DFT results

Calculations on an ultrathin sheet of indium monoselenide (InSe) (+1.5% biaxial strain in its plane) with HSE06@PBE yield an ionization energy of 6.30 eV.
Calculations on a sheet of SnS2 with rev-vdW-DF2 yield an ionization energy of 7.08 eV.
With RPBE+D3, we obtain for an ultrathin sheet of Bi$_{2}$Te$_{2}$S an ionization energy of 5.39 eV.
Calculations on a sheet of ZrSSe with r2SCAN (remark: doubtful) yield an ionization energy of 6.14 eV.
Calculations on an ultrathin sheet of SbNbC$_{2}$ (on the lattice of SbVC2) with PBEsol (remark: doubtful) yield an ionization energy of 6.11 eV.
Calculations on a sheet of Hf2ZrSe6 with HSE06@PBE yield an ionization energy of 5.86 eV.
Calculations on an ultrathin sheet of molybdenum trioxide (MoO$_{3}$) (+1.5% biaxial strain in its plane) with PBE+SOC yield an ionization energy of 8.24 eV.
Calculations on an ultrathin sheet of Bi$_{2}$Ga$_{2}$As$_{3}$Br$_{3}$ (on the lattice of Bi2In2As3Br3) with r2SCAN+rVV10 (remark: doubtful) yield an ionization energy of 5.91 eV.
With SCAN, we obtain for a sheet of GaSe (+1.5% biaxial strain in its plane) an ionization energy of 5.97 eV.
With PBEsol, we obtain for a sheet of WMoS4 an ionization energy of 5.83 eV.
With PBEsol, we obtain for an ultrathin sheet of ZrMoS$_{4}$ (+3.6% biaxial strain in its plane) an ionization energy of 6.28 eV.
With PBE, we obtain for an ultrathin sheet of GeBiSbSe$_{4}$ an ionization energy of 5.56 eV.
Calculations on an ultrathin sheet of molybdenum diselenide (MoSe$_{2}$) (-2% biaxial strain in its plane) with HSE06@PBE yield an ionization energy of 5.36 eV.
With LDA, we obtain for an ultrathin sheet of indium sulfide (In$_{2}$S$_{3}$) an ionization energy of 6.08 eV.
With PBEsol, we obtain for a sheet of Pd2TeSeS2 (+2% biaxial strain in its plane) (remark: doubtful) an ionization energy of 5.34 eV.
Calculations on an ultrathin sheet of WSSe (+1.5% uniaxial strain along a shortest lattice vector) with WC (remark: doubtful) yield an ionization energy of 5.07 eV.
Calculations on a sheet of TlGaSSe with PBEsol (remark: doubtful) yield an ionization energy of 5.65 eV.
With PBEsol, we obtain for an ultrathin sheet of ordered Hf$_{0.5}$Zr$_{0.5}$Se$_{2}$ an ionization energy of 5.49 eV.
Calculations on an ultrathin sheet of GeBi$_{2}$Te$_{4}$ (+2% uniaxial strain along a shortest lattice vector) with PBE0@PBE (remark: doubtful) yield an ionization energy of 5.23 eV.
With HSE06, we obtain for an ultrathin sheet of lithium tetrabromogallate (LiGaBr$_{4}$) an ionization energy of 7.87 eV.
Calculations on an ultrathin sheet of hafnium disulfide (HfS$_{2}$) with HSE06@PBE yield an ionization energy of 6.85 eV.
Calculations on an ultrathin sheet of ZnGeCl$_{6}$ (on the lattice of CdGeCl6) with HSE06@PBE yield an ionization energy of 8.87 eV.
Calculations on an ultrathin sheet of platinum disulfide (PtS$_{2}$) with HSE06@PBE yield an ionization energy of 6.98 eV.
With rev-vdW-DF2, we obtain for an ultrathin sheet of GST124 (GeSb$_{2}$Te$_{4}$) (remark: doubtful) an ionization energy of 5.31 eV.